CdScS2Cl (space group No. 10)
functional: r2SCAN
E_form: -1.35 eV per atom

Al3SbP2 (space group No. 9)
functional: revTPSS
remark: doubtful
directionally averaged hole effective mass (harmonic mean): 0.473 m_0

Cs3Cl2Br (space group P-3m1)
functional: GW (G₀W₀@PBE)
computed electronic band gap: 7.13 eV

Pb2CGe (space group No. 156)
functional: PBEsol
E_form: 0.74 eV per atom

hexagonal K3Sb
functional: LDA
G_Hill: 8.59 GPa
modulus of elasticity (Hill average): 22.02 GPa
elastic stiffness coefficient c11: 32.89 GPa
elastic stiffness coefficient c12: 14.71 GPa
elastic stiffness coefficient c13: 5.33 GPa

molybdenum indium telluride (Mo3InTe3) (space group No. 176)
functional: LDA
G_Hill: 28.02 GPa
modulus of elasticity (Hill average): 70.00 GPa
elastic stiffness coefficient c11: 53.73 GPa
elastic stiffness coefficient c12: 21.73 GPa
elastic stiffness coefficient c13: 32.48 GPa
elastic stiffness coefficient c33: 217.8 GPa

AlBN2 (space group No. 156), +1.5% biaxial strain parallel to (0001)
functional: PBE
strain energy: 5.450 meV/atom
direction-averaged in-plane stress σip (positive for tension): 7.471 GPa

WTaS3Se (space group No. 156)
functional: PBE+D3(BJ)
density of states within about 0.2 eV of the Fermi energy: 0.407 states/eV per atom
G_Hill: 38.25 GPa
modulus of elasticity (Hill average): 94.80 GPa
elastic stiffness coefficient c11: 212.1 GPa
elastic stiffness coefficient c12: 54.06 GPa
elastic stiffness coefficient c13: 9.02 GPa